Simulation summary

crystal & space group & method & result \\
\hline
tetragonal K$_{2}$CuBr$_{4}$ & P4/mmm, #123 & r2SCAN+rVV10 & incompressibility 14 GPa \\
monoclinic Ac$_{5}$U$_{2}$S$_{12}$ & C2/m, #12 & r2SCAN+rVV10 & Ac-6d N(E$_{F}$) per eV per Ac atom 0.003; Ac-5f N(E$_{F}$) per eV per Ac atom 0.002; U-6d N(E$_{F}$) per eV per U atom 0.076; U-5f N(E$_{F}$) per eV per U atom 0.55; S-3p N(E$_{F}$) per eV per S atom 0.009 \\